Computed values

r2SCAN+rVV10 predicts that the etch step (*O)3Si(OH) + H2O(g) + H2O(g) → (*O)2Si(OH)2 + *OH + H2O(g) (H2O breaking the Si-O back bond, with a second H2O as the proton's relay) on amorphous SiO₂ with a surface OH concentration of 4.1 × 10¹⁴ cm⁻² (at a site where one Si atom starts bonded to O at 1.59, O at 1.61, O at 1.64, O at 1.65 Å, 1.45 nm² cell) (remark: not checked against measurements; a better way to the gas may need less; one patch of a glass that a learned potential made; one site of one small amorphous model; the surface is metastable, as it has a lower form) has a ΔE_des of the gaseous product of 0.73 eV.

HSE06-D3(BJ)//r2SCAN+rVV10 predicts that the etch step (*Si)SiCl3 + *Si-Cl → *Si-*Si + SiCl4(g), where the two that stay were already bonded before the step (SiCl4 leaving, with a neighbour's Cl; once the site has reacted with 2 HCl) on Si(111), with one Cl on each top Si atom (1.15 nm² cell) (remark: r2SCAN+rVV10 missed its lab check on desorption; a better way to the gas may need less; includes the strain of a crowded layer) has a ΔE_des of the gaseous product of 0.73 eV.

HSE06-D3(BJ)//r2SCAN+rVV10 gives the etch step (*Si)SiCl3 → *SiCl + SiCl2(g) (SiCl2 leaving; once the site has reacted with 2 Cl2) on (100)-(2×1) Si₀.₅Ge₀.₅ with one Cl on each dimer atom (1.22 nm² cell) (remark: r2SCAN+rVV10 missed its lab check on desorption; a better way to the gas may need less; includes the strain of a crowded layer; one random arrangement of the alloy) a ΔE_des of the gaseous product of 0.48 eV.